Calculated properties

Rb4IrO4 (C2/m), (010) surface, 6.5 Å thick film | hybrid DFT (HSE06) | E_surf 0.4 J/m^2
HfNbN2 (P-6m2), Bi substituting for Nb (site 1 of 2), 1 in 12 | MS0 | average DOS within approximately ±0.4 eV of the Fermi level 0.286 states/eV per atom
LaPd4In2, (101) film, about 9 Å thick (on the ordered crystal's own axes) | DFT-LDA | computed energy band gap 0.0 eV
Sc5Sn3 (P63/mcm) | r2SCAN+rVV10 | average DOS within approximately ±0.4 eV of the Fermi level 0.660 states/eV per atom
Na2H4NiSe2O10 (P-1), P_O defect (site 4 of 5), 1 of 20 replaced | DD-r2SCANH | computed largest energy gap near the Fermi level 3.520 eV | computed gap between the highest occupied and lowest unoccupied levels 3.520 eV | total magnetic moment per cell 5 μ_B | maximum site-projected spin moment 1.830 μ_B
LaAuPt2 (Cmcm) | PET-MAD-S 1.6 (machine-learned potential) | E_f -0.8 eV per atom
MgSc3Ru2 (P4/mmm), Pt_Ru defect, 1 of 8 replaced | DFT (r2SCAN) | substitution energy -1.5 eV
Sr2ZrTaO6 (Fm-3m) | DFT (r2SCAN) | volumetric mass density 6.597 g/cm³ | mean nearest-neighbor separation 2.187 Å | a-axis lattice constant 8.179 Å | mean separation ⟨d⟩ between strontium and its 12 closest neighbors 2.892 Å
CaSn2S3 (I4/mmm), (110) surface, 8.6 Å thick film | hybrid DFT (HSE06) | conduction band minimum below the vacuum level 3.0 eV
Ni3Ti-type TiPd3, Hf_Ti defect (site 1 of 2), 1 of 12 replaced | DFT-LDA | average DOS within approximately ±0.4 eV of the Fermi level 0.529 states/eV per atom
Ca2Au4AgAl3 (C222), Hg_Al defect (5-fold site), 1 of 9 replaced | DFT (PBEsol) | average DOS within approximately ±0.4 eV of the Fermi level 0.415 states/eV per atom
CaCo2Ga3 (Cmcm) | vdW-DF-cx | average DOS within approximately ±0.4 eV of the Fermi level 0.691 states/eV per atom
CoO2 (R-3m), sheet, number of layers: 2 | r2SCAN+D3(BJ) | workfunction 8.0 eV
Zr2IrPtGaAl (Amm2) | DFT (r2SCAN) | computed energy band gap 0.0 eV
RhSbO4 (P21/c) | BLYP (remark: doubtful: it includes the strain energy of another functional's geometry) | E_f -0.9 eV per atom
ZnInAsTe (R3m), (11-20) surface, 6.4 Å thick film | r2SCAN+rVV10 | computed Eg^dir 1.022 eV
L12 VCo3, (311) surface, 4.2 Å thick film | MEAM (force field) | E_surf 2.3 J/m^2
Ta3NbMo4 (P4/mmm), Ti_Nb defect, 1 of 4 replaced | DFT (r2SCAN) | a-axis lattice constant 4.543 Å | lattice constant c 6.425 Å | average bond length at the dopant site (8 nearest neighbors) 2.784 Å | change in cell volume per atom -0.396 %
NaInSi2O6 clinopyroxene, (001) surface, 7.7 Å thick film | vdW-DF2 (remark: doubtful: it includes the strain energy of another functional's geometry) | E_surf 1.4 J/m^2
FePt5Zn4 (P4/mmm), (110) surface, 6.0 Å thick film | SevenNet-l3i5 (machine-learned potential) | E_surf 1.5 J/m^2
NiCu2Al (Cm), V_Al[0] defect, 36-atom cell, chemical potentials of the pure elements | r2SCAN+rVV10 | formation energy E_f 1.2 eV
KAgInCl6 (C2), (100) surface, 13.8 Å film | r2SCAN+SOC (remark: doubtful: it includes the strain energy of another functional's geometry) | E_surf 0.1 J/m^2
In2Ga5As2Sb5 (Imm2), P_As defect, 1 of 4 replaced | DFT (PBEsol) | substitution energy 0.0 eV
GeBi4Te7 (P-3m1), Sc_Bi defect (site 2 of 2), 1 of 12 replaced | hybrid DFT (HSE06) | computed largest energy gap near the Fermi level 1.158 eV | computed gap between the highest occupied and lowest unoccupied levels 1.158 eV; vs observed: undoped GeBi4Te7 (P-3m1): band gap = 0.22 eV (0 K)